{"formula": "RbAgF3", "sg": "Pm-3m", "xc": "SevenNet-0 (machine-learned potential)", "shear modulus (Hill average) [GPa]": 12.65, "Young's modulus (Hill average) [GPa]": 34.47, "elastic constant C11 [GPa]": 69.10, "elastic constant C12 [GPa]": 28.12, "elastic constant C44 [GPa]": 9.06, "Poisson's ratio (Hill average)": 0.362}
{"formula": "Mn2VSbTe5", "case": "sheet, +2% biaxial strain in its plane", "xc": "PBE", "remark": "doubtful", "work function [eV]": 4.88}
{"formula": "Co1 Ir2 Si6", "sg": "P3̄m1", "xc": "PBE", "energy of formation [eV/atom]": -0.39}
{"formula": "Ta2MoCo9", "sg": "R3m", "case": "+1.6% biaxial strain in the (0001) plane, other dimensions held", "xc": "PBE", "density of states within about 0.4 eV of the Fermi level [states/eV per atom]": 1.000}
{"formula": "Ta2PdS6", "case": "sheet, +0.8% biaxial strain in its plane", "xc": "LDA", "mean distance to the nearest neighbour [Å]": 2.383, "height between the outermost atoms [Å]": 3.616, "shortest distance from S to its first shell of neighbours [Å]": 2.317, "longest distance from S to its first shell of neighbours [Å]": 2.578}
{"formula": "As1 Ga1 In1 Sb1", "sg": "Cm", "case": "+3% biaxial strain in the (010) plane", "xc": "PBE", "calculated band gap [eV]": 0.00}
{"formula": "HfTi3O8", "sg": "Cmmm", "case": "-0.75% biaxial strain in the (010) plane", "xc": "CHGNet 0.3.0 (machine-learned potential)", "energy relative to the unstrained cell [meV/atom]": 2.128, "mean in-plane stress, positive in tension [GPa]": -4.094}
{"formula": "Mo1 Nb1 Se3 Te1", "sg": "P3m1", "case": "-1% biaxial strain in the (0001) plane", "xc": "LDA", "density of states within about 0.2 eV of the Fermi level [states/eV per atom]": 0.661}
{"formula": "Cd2 S1 Se1", "sg": "P4/mmm", "case": "at 8 GPa", "xc": "r²SCAN", "density of states within about 0.2 eV of the Fermi level [states/eV per atom]": 0.024}
{"formula": "F12 Li4 Pd1 Pt1", "sg": "R3̄m", "xc": "SCAN", "remark": "doubtful: it includes the strain energy of another functional's geometry", "energy of formation [eV/atom]": -2.11}
{"formula": "Cu1 O6 Ti2 Y1", "sg": "Pmn2₁", "xc": "r²SCAN", "lattice constant a [Å]": 7.460, "lattice constant b [Å]": 5.676, "lattice constant c [Å]": 5.202, "density [g/cm³]": 5.190, "mean distance to the nearest neighbour [Å]": 1.930}
{"formula": "Br2 Cs4 F1 H1", "sg": "Cmmm", "case": "-2.4% biaxial strain in the (010) plane", "xc": "PBE", "energy relative to the unstrained cell [meV/atom]": 3.771, "mean in-plane stress, positive in tension [GPa]": -0.647}